The (211) surface of ScNiB4 in Pbam (ending in ScNiB4 over ScNiB4) was studied in r2SCAN, where its outer atoms move out from slab middle (Sc) equals -0.08 Å and its outer atoms move out from slab middle (Ni) equals -0.16 Å.
Within r2SCAN, a random alloy of Nb0.5Hf0.5B2 in P6/mmm is found to have a mixing energy of 0.0 meV/atom, an interaction parameter of 0.000 eV per shared site, a density of 9.13 g/cm³ and a volume above Vegard's law of -0.1 %.